PBE+D3(BJ) run on SnGeAs2 (No. 156) finished: ΔEf = 0.1 eV per atom